Simulation summary

crystal  case  functional  remark  ΔE‡ relative to the adsorbed reactants [eV]  TS energy relative to isolated reactants [eV]  reverse activation barrier Ea,r with respect to the adsorbed products [eV]  overall barrier height including desorption, max(Ej − Ei) over all states i and later states j [eV]
(101) face of α-cristobalite (SiO2) bearing 4.9 single silanols (≡Si–OH) per square nanometre  reaction Ge-O-H* + InMe3 → Ge-O-InMe2* + CH4 (next cycle's ligand exchange; following O-H* + GeCl4 → O-GeCl3* + HCl and then O-GeCl3* + H2O → O-GeCl2(OH)* + HCl and then O-GeCl2(OH)* + H2O → O-GeCl(OH)2* + HCl and then O-GeCl(OH)2* + H2O → O-Ge(OH)3* + HCl; the grafted Ge is bonded to one O of the surface), lateral cell size 1.63 nm²  HSE06-D3(BJ)//r²SCAN+rVV10  r2SCAN+rVV10 missed its lab check on barriers  0.70  -0.20  1.51  0.70